DFT results

formula & symmetry & system & functional & remark & result \\
\hline
ordered Mg₀.₅Zn₀.₅Se & #8 & under +0.8% of biaxial strain in the (10-10) plane ({211} on the underlying cubic axes) & DD-r²SCANH & - & calculated largest energy gap near the Fermi level 3.356 eV; calculated gap between the highest occupied and lowest unoccupied levels 3.356 eV \\
Cd2SnO4 & Pbam & Ge substituting for Cd, 6.25% Ge & PBEsol & - & calculated largest energy gap near the Fermi level 0.567 eV; calculated gap between the highest occupied and lowest unoccupied levels 0.567 eV \\
ordered Mg₀.₅Zn₀.₅S & #33 & - & GW (G0W0@r²SCAN) & - & calculated largest energy gap near the Fermi level 4.519 eV; calculated gap between the highest occupied and lowest unoccupied levels 4.519 eV \\
Ga3PSb2 & R3 & Ge substituting for Ga (site 3 of 4), 1 in 24 & HSE06 & - & calculated largest energy gap near the Fermi level 0.254 eV; calculated gap between the highest occupied and lowest unoccupied levels 0.000 eV \\
Po₂Rb₂Zn & #72 & - & HSE06 & - & calculated largest energy gap near the Fermi level 1.967 eV; calculated gap between the highest occupied and lowest unoccupied levels 1.967 eV \\
Ba2TeS4 & P21/m & Se substituting for S (site 1 of 3), 1 in 16 & HSE06 & - & calculated largest energy gap near the Fermi level 2.151 eV; calculated gap between the highest occupied and lowest unoccupied levels 2.151 eV \\
KNaWO2F4 & P4/nmm & N substituting for O (site 1 of 2), 12.5% N & HSE06 & - & calculated largest energy gap near the Fermi level 2.563 eV; calculated gap between the highest occupied and lowest unoccupied levels 2.563 eV; M_tot per cell 1 μB; largest local magnetic moment (spin contribution) 0.529 μB \\
lead zirconium oxide & #55 & - & HISS & - & calculated largest energy gap near the Fermi level 4.441 eV; calculated gap between the highest occupied and lowest unoccupied levels 4.441 eV \\
AlMnS₇Y₃ & #173 & - & HSE06 & not the ground state & calculated largest energy gap near the Fermi level 2.635 eV; calculated gap between the highest occupied and lowest unoccupied levels 2.635 eV; largest local magnetic moment (spin contribution) 4.458 μB \\
BiCu₂O₂Se₂Y & #99 & P_Se center (site 1 of 2), 1 in 8 & HSE06 & - & calculated largest energy gap near the Fermi level 0.673 eV; calculated gap between the highest occupied and lowest unoccupied levels 0.000 eV; largest local magnetic moment (spin contribution) 0.188 μB \\
ordered Ga₀.₆₂₅Al₀.₃₇₅P & #8 & - & HISS & - & calculated largest energy gap near the Fermi level 2.537 eV; calculated gap between the highest occupied and lowest unoccupied levels 2.537 eV \\
B₂Ba₂MgS₆ & #12 & - & HSE06 & - & calculated largest energy gap near the Fermi level 2.767 eV; calculated gap between the highest occupied and lowest unoccupied levels 2.767 eV \\